DFT results

SrLaTi$_2$O$_6$ in I$\bar{4}$2m, neutral La vacancy ($\mathrm{V_{La}}$), pure-element reservoirs, 40-atom supercell by DFT-PBEsol → formation enthalpy 3.6 eV
Co$_3$Ni$_4$Cu in P2/m, neutral interstitial C atom ($\mathrm{C_{i}}$), pure-element reservoirs, 32-atom supercell by r2SCAN+rVV10 (remark: doubtful: it includes the strain energy of another functional's geometry) → formation enthalpy 1.1 eV
AuCu$_2$Sn$_3$ in P$\bar{3}$m1, neutral Au interstitial ($\mathrm{Au_{i}}$), pure-element reservoirs, 36-atom supercell by N12 (remark: doubtful: it includes the strain energy of another functional's geometry) → formation enthalpy 0.1 eV
ScHf$_2$ZrN$_4$ in P2/m, neutral N vacancy ($\mathrm{V_{N}}$) (next to 3 Hf, 1 Sc and 2 Zr), pure-element reservoirs, 32-atom supercell by DFT-HSE06 (remark: doubtful: it includes the strain energy of another functional's geometry) → formation enthalpy 3.5 eV
RaSr$_2$F$_6$ in I4/mmm, neutral interstitial H atom ($\mathrm{H_{i}}$), pure-element reservoirs, 36-atom supercell by DFT-HSE06 (remark: doubtful: it includes the strain energy of another functional's geometry) → formation enthalpy 2.4 eV
B4N3P in Amm2, neutral P vacancy, 64-atom cell, from the pure elements by MACE-MPA-0 (machine-learned potential) → formation enthalpy 0.0 eV
Hf5Al2N3 in R-3m, neutral Al vacancy, 40-atom cell, from the pure elements by PET-MAD-S 1.6 (machine-learned potential) → formation enthalpy 3.0 eV
Sc$_2$SnN in P6$_3$/mmc, neutral Sn interstitial ($\mathrm{Sn_{i}}$), pure-element reservoirs, 32-atom supercell by DFT-HSE06 (remark: doubtful: it includes the strain energy of another functional's geometry) → formation enthalpy 7.3 eV